Formula	System	Theory	Remark	Result
hafnon (HfSiO4)	pair made of F replacing O and Y replacing Hf, lowest formation energy configuration for each q	hybrid DFT (HSE06)	the supercell may bias an open shell's anisotropy; a charge isn't stable at this strain; not checked against measurements	change in defect formation energy at -2% biaxial strain in the (001) plane for charge state +1, with the Fermi level at the VBM 401 meV
β-Ga2O3	pair made of Hf replacing Ga and an O interstitial, lowest formation energy configuration for each q	hybrid DFT (HSE06)	it may have changed its form; not checked against measurements	change in defect formation energy at -2% biaxial strain in the (001) plane for charge state -1, with the Fermi level at the VBM 556 meV
ZnO	pair made of Cu replacing Zn and In replacing Zn, lowest formation energy configuration for each q	hybrid DFT (HSE06)	a doubtful electronic state; it may have changed its form; not checked against measurements	change in defect formation energy at -2% biaxial strain in the (001) plane for charge state +1, with the Fermi level at the VBM 193 meV